DFT results

## interstitial H near the interface of amorphous HfO2 on amorphous InGaZn4O7, 6.4 Å into the amorphous InGaZn4O7 from interface 2, bonded to 1 O at charge +1, bonded to 1 Ga at charge -1
r²SCAN results
remark: one site in one model; one charge is only metastable; the same calculation in HSE06 missed its lab check
transition level above valence band of amorphous InGaZn4O7 (+1/0): 4.35 eV
transition level above valence band of amorphous InGaZn4O7 (+1/-1): 2.61 eV

## O vacancy in the vicinity of the a-InGaZn4O7/a-Al2O3 interface, 1.4 Å from interface 2 in a-InGaZn4O7, coordinated by 2 In and 2 Zn
TASK results
remark: one site in one model; a metastable level in HSE06; the same calculation in HSE06 missed its lab check
transition level above valence band of amorphous InGaZn4O7 (+1/0): 1.01 eV